DFT results

r²SCAN+rVV10 run on KAsF6 (space group F-43m) finished: mass density = 2.95 g/cm3, decomposition energy ΔE_d (compound minus competing phases) = 46 meV atom⁻¹, cohesive energy of the solid = 3.81 eV/atom
r²SCAN+rVV10 with independent particles and HSE06's gap, at long wavelengths run on Ba10Te8I9Cl3 (space group P4) finished: independent-particle birefringence Δn in the long-wavelength limit = 0.510, static refractive index in the independent-particle approximation = 2.55
DFT-r2SCAN run on NiSi3Zr (space group Cmmm) finished: magnetization M = 0.00 μB per atom
r²SCAN+rVV10 run on β-TeO2 (space group Pbca) finished: lowest optical phonon frequency at Γ = 29 cm⁻¹, maximum zone-center phonon frequency with LO-TO splitting = 773 cm⁻¹, smallest eigenvalue of the total (electronic + ionic) static dielectric tensor = 8.18
DFT-r2SCAN run on BeCaMgN2 (space group I4mm) finished: magnetization M = 0.00 μB per atom
perturbation theory for the dielectric response (r²SCAN) run on defect chalcopyrite Al2HgSe4 (space group I-4) finished: clamped-ion dielectric constant ε_∞ for polaron modeling = 6.43
DFT-r2SCAN run on B3Sc2 (space group R-3m) finished: degree of current spin polarization (negative when minority-spin dominated) = 0.0 %, lowest Drude plasma frequency in any crystal direction = 3.34 eV, largest principal plasma frequency = 4.68 eV, resistivity scaling figure of merit ρ_0 × λ = 12.3 10⁻¹⁶ Ω m², ρ × λ (best axis) = 10.0 10⁻¹⁶ Ω m², ρ × λ (worst-case axis) = 22.2 10⁻¹⁶ Ω m²
r²SCAN+rVV10 run on Hg2Li2Te3 (space group I-4m2) finished: mass density = 6.38 g/cm3, decomposition energy ΔE_d (compound minus competing phases) = 66 meV atom⁻¹, cohesive energy of the solid = 2.28 eV/atom
r²SCAN+D4 run on INbO2 (space group Pnma) finished: mass density = 5.34 g/cm3, decomposition energy ΔE_d (compound minus competing phases) = -18 meV atom⁻¹
DFT-r2SCAN run on Be4GeNi (space group F-43m) finished: atomic volume = 9.3 A^3/atom
DFT-r2SCAN run on CsCl-type BePd finished: mass density = 8.62 g/cm3, decomposition energy ΔE_d (compound minus competing phases) = -42 meV atom⁻¹, cohesive energy of the solid = 4.53 eV/atom, density of states at the Fermi level = 0.46 per eV per atom; vs measured: density = 8.54 g/cm³ (X-ray density)
DFT-r2SCAN run on AsCuSiTi (space group P4/nmm) finished: magnetization M = 0.00 μB per atom
DFT-r2SCAN run on AlLi2Zn (space group F-43m) finished: mass density = 3.00 g/cm3, cohesive energy of the solid = 2.29 eV/atom, density of states at the Fermi level = 0.23 per eV per atom
r²SCAN, of the electrons alone, at long wavelengths run on Hf2S6Zr (space group P-31m) finished: refr. index = 2.680, optical anisotropy Δn = 0.887
r²SCAN+rVV10 run on CsAgPdBr6 (space group F-43m) finished: principal EFG component V_zz at Br = 61.65 10²¹ V/m², asymmetry parameter of the electric field gradient at the bromine site = 0.10, nuclear quadrupole resonance frequency of ⁷⁹Br = 230.45 MHz, ⁷⁹Br quadrupolar coupling constant C_Q = 460.15 MHz
a learned potential, harmonic, on a structure that the potential relaxed and DFT didn't run on Na3O4P (space group Pnma) finished: minimum optical mode frequency at Γ from a machine-learning force field (MLFF, imaginary modes negative) = 44 cm⁻¹, ML-potential frequency of the top Gamma-point phonon excluding the LO shift = 1115 cm⁻¹, minimum phonon frequency over cell-doubling q-points with a machine-learned interatomic potential (negative values denote imaginary frequencies) = 31 cm⁻¹, frequency of the most unstable phonon mode with a machine-learned interatomic potential (negative, or 0 if all modes are stable) = 0 cm⁻¹, maximum phonon frequency (machine-learning potential) = 1122 cm⁻¹, MLIP-predicted mean phonon wavenumber = 405 cm⁻¹
DFT-r2SCAN run on Ba3O4Zn (space group R3m) (remark: without LO-TO splitting) finished: ω_max(Γ) = 532 cm⁻¹
a learned potential, harmonic, on a structure that the potential relaxed and DFT didn't run on IF7 (space group Pmn21) finished: minimum optical mode frequency at Γ from a machine-learning force field (MLFF, imaginary modes negative) = 23 cm⁻¹, ML-potential frequency of the top Gamma-point phonon excluding the LO shift = 760 cm⁻¹, minimum phonon frequency over cell-doubling q-points with a machine-learned interatomic potential (negative values denote imaginary frequencies) = 15 cm⁻¹, frequency of the most unstable phonon mode with a machine-learned interatomic potential (negative, or 0 if all modes are stable) = 0 cm⁻¹, maximum phonon frequency (machine-learning potential) = 785 cm⁻¹, MLIP-predicted mean phonon wavenumber = 355 cm⁻¹
r²SCAN+rVV10 run on Ag3Se2Tl (space group C2/m) finished: formation energy per atom = -0.21 eV/atom; vs measured: Ag3Se2Tl (phase not stated): formation enthalpy = -113.5 kJ/mol (298 K, EMF)
DFT-HSE06 run on AsCd3I3 (space group Pmm2) finished: calculated E_gap = 1.85 eV
an optimally tuned hybrid with spin-orbit coupling run on NaHg2ScO4 (space group C2/m) finished: calculated E_gap = 4.04 eV
HSE06 with spin-orbit coupling run on BiF4Tl (space group P21/m) finished: conduction-band-edge spin splitting calculated with HSE06 = 0.000 meV, HSE06 band gap including spin-orbit coupling = 4.57 eV, spin splitting at the top of the valence band with the HSE06 hybrid functional = 0.000 meV, Rashba parameter at the conduction band minimum (HSE06) = 0.00 eV Å, HSE06 Rashba coefficient α_R at the VBM = 0.00 eV Å, E_g^dir − E_g (HSE06+SOC) = 0.07 eV
DFT-PBEsol run on BeO4PbSi (space group Cc) finished: mass density = 5.97 g/cm3
DFT-PBE run on AlPS3Zn3 (space group R3m) finished: atomic volume = 20.4 A^3/atom
DFT-r2SCAN run on IInO3Ti (space group R-3) finished: atomic volume = 23.7 A^3/atom
DD-r²SCANH with spin-orbit coupling run on antiperovskite AsMg3N (space group Pm-3m) finished: calculated E_gap = 2.55 eV
DFT-HSE06 run on Li6S11Zr4 (space group C2/m) finished: calculated minimum vertical gap between the valence and conduction bands = 1.94 eV
r²SCAN+rVV10 run on ISbSe (space group Pmn21) finished: magnetization M = 0.00 μB per atom
DFT-HSE06 run on CdGeO5Si (space group P21) finished: magnetization M = 0.00 μB per atom
DFT-r2SCAN run on RhSbZr (space group F-43m) finished: static ε_r = 21.7
r²SCAN+rVV10 run on B3F12K2Na (space group P213) finished: atomic volume = 14.8 A^3/atom
r²SCAN, averaged at 300 K run on As2Cd2Mg (space group P-3m1) finished: avg. m_h* = 0.55 mₑ